crystal & case & functional & remark & transition level above valence band of amorphous HfO2 (+1/0) [eV] \\
\hline
an O vacancy with added H near the interface of amorphous HfO2 on amorphous Al2O3 & 0.9 Å into the amorphous Al2O3 from interface 1 & HISS & one site in one model; a metastable level in HSE06; the glass itself may hold the carrier; the same calculation in HSE06 missed its lab check & 5.63 \\